The reaction C6H13S* → C6H13* + S* at a full inhibitor layer of hexanethiol (bound by HexSH → C6H13S* + ½ H2; 5.9 per nm²) on bare Mo(110) (1.54 nm² cell) was studied in transition-state theory on rev-vdW-DF2//r²SCAN+rVV10 (remark: r2SCAN+rVV10 missed its lab check on layers' densities and losses; with estimated vibrations), where its Arrhenius parameter Ea for the forward rate constant at 250 °C equals 0.73 eV, its log10 k_fwd (k_fwd in s⁻¹) at 250 °C equals 6.5 and its log10 of the one-way (forward) rate per site in s⁻¹ at 250 °C, with no reverse reaction equals 6.5.
Within transition-state theory on rev-vdW-DF2//r²SCAN+rVV10, the reaction C2F3O2* → CF3* + CO2 at a full inhibitor layer of CF3COOH (bound by CF3COOH → C2O2F3* + ½ H2; 5.6 per nm²) on clean TiN (100) facet (in-plane cell area 1.78 nm²) (remark: r2SCAN+rVV10 missed its lab check on layers' densities and losses; a higher saddle may lie on the way; with estimated vibrations) is found to have an Arrhenius parameter Ea for the forward rate constant at 250 °C of 2.93 eV, a log10 k_fwd (k_fwd in s⁻¹) at 250 °C of -15.0 and a log10 of the reverse rate constant in s⁻¹ at 250 °C of 3.1.
Within transition-state theory on r²SCAN+rVV10, the reaction C4H9S* → C4H8 + S* + H* at a full inhibitor layer of butanethiol (bound by BuSH → C4H9S* + ½ H2; 5.3 per nm²) on W(110), with half a layer of O in threefold hollows (2×1) (1.70 nm² cell) (remark: this method missed its lab check on layers' densities and losses; a higher saddle may lie on the way; with estimated vibrations) is found to have an Arrhenius parameter Ea for the forward rate constant at 250 °C of 1.73 eV, a logarithmic forward prefactor log10(νf/s⁻¹) at 250 °C of 13.7 and a log10 k_fwd (k_fwd in s⁻¹) at 250 °C of -3.0.
Within transition-state theory on HSE06-D3(BJ)//r²SCAN+rVV10, the reaction C9H22NO3Si* → C9H20O3Si + NH2* at a full inhibitor layer of (3-aminopropyl)triethoxysilane (bound by APTES → SiC9H22NO3* + H*; 1.7 per nm²) on NH₂/NH-terminated amorphous Si₃N₄ (4.3 NH₂/nm², 4.3 NH/nm²) (in-plane cell area 1.16 nm²) (remark: r2SCAN+rVV10 missed its lab check on layers' densities and losses; its edge-sharing tetrahedra may be unusually reactive; one patch of a glass that a learned potential made; the slab has a lower form) is found to have an Arrhenius parameter Ea for the forward rate constant at 250 °C of 2.80 eV, a log10 k_fwd (k_fwd in s⁻¹) at 250 °C of -14.5, a log10 of the reverse rate constant in s⁻¹ at 250 °C of -10.5, an Arrhenius activation energy for desorption of the gaseous product at 250 °C of 1.15 eV and a log10 of the rate coefficient for desorption of the gaseous product in s⁻¹ at 250 °C of 8.7.
The reaction C4H9S* → C4H8 + SH* at a full inhibitor layer of butanethiol (bound by BuSH + OH* → C4H9S* + H2O; 5.7 per nm²) on wz-CoO(0001) with 5.7 bridging OH nm⁻², as a model of the native oxide on cobalt (in-plane cell area 1.40 nm²) was studied in transition-state theory on HSE06-D3(BJ)//r²SCAN+rVV10 (remark: r2SCAN+rVV10 missed its lab check on layers' densities and losses; a lower path may exist; a structure isn't fully relaxed), where its Arrhenius parameter Ea for the forward rate constant at 250 °C equals 2.42 eV, its log10 k_fwd (k_fwd in s⁻¹) at 250 °C equals -9.6 and its log10 of the reverse rate constant in s⁻¹ at 250 °C equals -3.0.
The reaction C6H6O3P* + H* → C6H6 + HO3P* at a full inhibitor layer of phenylphosphonic acid (bound by PhPO3H2 + OH* → PC6H5O3* + H* + H2O; 3.3 per nm²) on a-HfO₂ (6.7 OH/nm²) (in-plane cell area 1.19 nm²) was studied in transition-state theory on ωB97M-V//r²SCAN+rVV10 (remark: r2SCAN+rVV10 missed its lab check on layers' densities and losses; one patch of a glass that a learned potential made), where its Arrhenius parameter Ea for the forward rate constant at 250 °C equals 2.70 eV and its log10 k_fwd (k_fwd in s⁻¹) at 250 °C equals -12.9.
The reaction C7H5O2* + H* → PhCOOH at a full inhibitor layer of benzoic acid (bound by PhCOOH + OH* → C7H5O2* + H2O; 4.5 per nm²) on a-Al₂O₃ (7.2 OH/nm²) (in-plane cell area 1.11 nm²) was studied in transition-state theory on HSE06-D3(BJ)//r²SCAN+rVV10 (remark: r2SCAN+rVV10 missed its lab check on layers' densities and losses; one patch of a glass that a learned potential made; the saddle may be that of another motion; the slab has a lower form), where its Arrhenius parameter Ea for the forward rate constant at 250 °C equals 1.28 eV, its log10 k_fwd (k_fwd in s⁻¹) at 250 °C equals 1.1 and its log10 of the reverse rate constant in s⁻¹ at 250 °C equals 11.6.
The reaction C3H9OSi* + H* → C3H10OSi at a full inhibitor layer of (dimethylamino)trimethylsilane (bound by SiMe3(NMe2) + H* → SiC3H9* + C2H7N; 2.5 per nm²) on disordered RuO₂/Ru(0001) with 3.8 OH nm⁻², a stand-in for ruthenium's native oxide (in-plane cell area 1.57 nm²) was studied in transition-state theory on rev-vdW-DF2//r²SCAN+rVV10 (remark: r2SCAN+rVV10 missed its lab check on layers' densities and losses; its electronic state is in doubt; one patch of a glass that a learned potential made), where its Arrhenius parameter Ea for the forward rate constant at 250 °C equals 0.48 eV, its log10 k_fwd (k_fwd in s⁻¹) at 250 °C equals 8.7, its log10 of the reverse rate constant in s⁻¹ at 250 °C equals 10.2, its Arrhenius activation energy for desorption of the gaseous product at 250 °C equals 1.28 eV and its log10 of the rate coefficient for desorption of the gaseous product in s⁻¹ at 250 °C equals 6.4.